Computed values

As measured, NaFe4Sb12 (Im-3) has an ordered moment of 0.6 μB (filled skutterudite, powder, for Fe, 2 K, neutron diffraction).
Q: What does LDA give for NaFe4Sb12 (space group Im-3)?
A: The density of states within about 0.4 eV of the Fermi level is 0.685 states/eV per atom, the spin polarisation near the Fermi level is -65.58 % and the largest spin moment on one atom is 0.879 μB.